Relaxed structures from a DFT study of Os on Cd's site in CdTe (F-43m)

They can include metastable forms, forms that only their symmetry keeps from distorting, and reference structures, such as a clean host or a free molecule. Many lattices were held, and may come from another functional. Learned potentials proposed many of the starting structures, and made any amorphous part.

A supercell with the defect (107 Cd, 1 Os and 108 Te atoms, charge +2), relaxed in r2SCAN:
216
Lattice="0 0 19.6721 0 19.6724 0 -19.6724 0 0" pbc="T T T"
Cd -13.067 -0.002 0.002
Cd -6.605 -0.001 0.002
Cd -9.835 3.288 0
Cd -13.137 6.537 0.004
Cd 0 6.609 -0.001
Cd -9.836 9.836 -0.001
Cd -6.539 13.135 0.004
Cd 0 13.067 0
Cd -9.836 16.384 0
Os -19.669 19.664 0.01
Cd -3.278 3.279 0.07
Cd -16.394 16.392 0.067
Te -18.197 1.476 1.477
Te -1.48 18.193 1.479
Te -11.464 1.644 1.644
Te -4.939 1.631 1.633
Te -14.798 4.875 1.637
Te -8.192 4.92 1.635
Te -1.63 4.941 1.63
Te -18.028 8.21 1.643
Te -11.487 8.185 1.631
Te -4.919 8.195 1.635
Te -14.752 11.48 1.634
Te -8.186 11.486 1.632
Te -1.645 11.465 1.644
Te -18.041 14.732 1.632
Te -11.478 14.753 1.636
Te -4.878 14.794 1.639
Te -14.733 18.039 1.632
Te -8.207 18.027 1.646
Cd -9.836 0.001 3.289
Cd -3.282 0.068 3.283
Cd -13.11 3.276 3.274
Cd -6.575 3.296 3.294
Cd -0.07 3.282 3.28
Cd -16.398 6.564 3.273
Cd -9.839 6.562 3.275
Cd -3.294 6.578 3.294
Cd -13.112 9.834 3.276
Cd -6.561 9.839 3.277
Cd 0 9.839 3.288
Cd -16.376 13.096 3.295
Cd -9.834 13.112 3.278
Cd -3.276 13.109 3.277
Cd -19.604 16.39 3.282
Cd -13.096 16.377 3.295
Cd -6.563 16.397 3.277
Cd -16.392 19.604 3.281
Te -14.797 1.638 4.875
Te -8.193 1.636 4.919
Te -1.631 1.631 4.94
Te -18.035 4.877 4.874
Te -11.481 4.914 4.911
Te -4.918 4.92 4.917
Te -14.759 8.191 4.912
Te -8.198 8.197 4.914
Te -1.635 8.195 4.92
Te -18.036 11.479 4.92
Te -11.475 11.474 4.915
Te -4.914 11.48 4.914
Te -14.753 14.753 4.919
Te -8.192 14.758 4.914
Te -1.637 14.794 4.878
Te -18.041 18.04 4.94
Te -11.479 18.037 4.919
Te -4.876 18.034 4.878
Cd -13.135 0.007 6.536
Cd -19.667 6.539 6.536
Cd -0.005 13.133 6.539
Cd -6.538 19.669 6.537
Cd 0.001 0 6.605
Cd -16.397 3.277 6.56
Cd -9.84 3.28 6.559
Cd -3.295 3.298 6.574
Cd -13.115 6.558 6.556
Cd -6.564 6.565 6.563
Cd -16.394 9.833 6.56
Cd -9.837 9.836 6.559
Cd -3.278 9.839 6.562
Cd -13.109 13.109 6.564
Cd -6.559 13.114 6.559
Cd -16.377 16.377 6.575
Cd -9.834 16.395 6.561
Cd -3.275 16.395 6.563
Te -18.028 1.646 8.206
Te -11.486 1.633 8.185
Te -4.919 1.637 8.192
Te -14.759 4.913 8.191
Te -8.197 4.915 8.197
Te -1.635 4.921 8.193
Te -18.039 8.185 8.186
Te -11.477 8.195 8.195
Te -4.915 8.197 8.198
Te -14.757 11.474 8.198
Te -8.196 11.476 8.196
Te -1.631 11.485 8.188
Te -18.036 14.752 8.194
Te -11.475 14.758 8.198
Te -4.914 14.759 8.193
Te -14.752 18.038 8.192
Te -8.186 18.041 8.185
Te -1.644 18.029 8.207
Cd -16.383 0.002 9.833
Cd -9.836 0.002 9.836
Cd -3.289 0.002 9.834
Cd -13.111 3.279 9.832
Cd -6.561 3.279 9.839
Cd 0 3.29 9.835
Cd -16.395 6.56 9.834
Cd -9.837 6.559 9.836
Cd -3.278 6.561 9.84
Cd -13.114 9.836 9.837
Cd -6.56 9.835 9.837
Cd 0.001 9.835 9.838
Cd -16.394 13.112 9.839
Cd -9.837 13.114 9.836
Cd -3.278 13.111 9.834
Cd -13.112 16.397 9.838
Cd -6.562 16.396 9.833
Cd 0 16.385 9.834
Te -14.752 1.636 11.479
Te -8.185 1.632 11.487
Te -1.644 1.645 11.464
Te -18.036 4.918 11.48
Te -11.475 4.914 11.476
Te -4.912 4.912 11.482
Te -14.757 8.196 11.476
Te -8.195 8.194 11.479
Te -1.63 8.184 11.489
Te -18.039 11.486 11.487
Te -11.477 11.477 11.478
Te -4.915 11.474 11.476
Te -14.759 14.76 11.48
Te -8.198 14.758 11.475
Te -1.635 14.753 11.478
Te -18.027 18.029 11.462
Te -11.487 18.042 11.486
Te -4.919 18.038 11.477
Cd -6.536 0.006 13.135
Cd 0.001 0 13.063
Cd -16.378 3.294 13.098
Cd -9.832 3.278 13.112
Cd -3.275 3.274 13.112
Cd -0.004 6.535 13.137
Cd -13.109 6.562 13.11
Cd -6.557 6.556 13.116
Cd -16.395 9.838 13.112
Cd -9.837 9.836 13.114
Cd -3.278 9.832 13.111
Cd -19.667 13.136 13.133
Cd -13.115 13.116 13.114
Cd -6.564 13.11 13.108
Cd -16.396 16.399 13.107
Cd -9.839 16.397 13.111
Cd -3.295 16.379 13.094
Cd -13.135 19.669 13.135
Te -18.041 1.629 14.734
Te -1.629 18.041 14.731
Te -11.478 1.635 14.754
Te -4.873 1.634 14.799
Te -14.754 4.917 14.756
Te -8.19 4.911 14.762
Te -1.635 4.872 14.799
Te -18.036 8.193 14.754
Te -11.474 8.196 14.758
Te -4.912 8.19 14.761
Te -14.759 11.481 14.759
Te -8.197 11.475 14.757
Te -1.635 11.48 14.751
Te -18.033 14.797 14.794
Te -11.48 14.761 14.758
Te -4.918 14.755 14.752
Te -14.796 18.036 14.796
Te -8.193 18.038 14.753
Cd -9.835 0.001 16.385
Cd -16.392 0.067 16.393
Cd -19.603 3.277 16.395
Cd -13.097 3.294 16.378
Cd -6.559 3.274 16.398
Cd -16.378 6.575 16.378
Cd -9.832 6.56 16.395
Cd -3.274 6.56 16.397
Cd -13.111 9.839 16.394
Cd -6.561 9.833 16.393
Cd 0 9.837 16.382
Cd -16.395 13.112 16.396
Cd -9.839 13.113 16.393
Cd -3.296 13.097 16.374
Cd -13.11 16.398 16.396
Cd -6.575 16.379 16.377
Cd -0.069 16.39 16.388
Cd -3.276 19.601 16.394
Te -14.733 1.629 18.043
Te -8.206 1.643 18.029
Te -18.041 4.939 18.043
Te -11.479 4.919 18.037
Te -4.873 4.873 18.037
Te -14.753 8.193 18.037
Te -8.184 8.185 18.041
Te -1.644 8.209 18.027
Te -18.028 11.466 18.026
Te -11.486 11.487 18.04
Te -4.92 11.48 18.035
Te -1.63 14.732 18.039
Te -14.797 14.798 18.035
Te -8.193 14.753 18.036
Te -11.464 18.028 18.028
Te -4.939 18.04 18.043
Te -1.468 1.467 18.208
Te -18.201 18.196 18.196
Cd -16.393 3.279 19.604
Cd -3.284 16.386 19.603
Cd -6.535 6.537 19.666
Cd -16.384 9.839 19.67
Cd -3.289 9.838 19.67
Cd -13.135 13.137 19.666
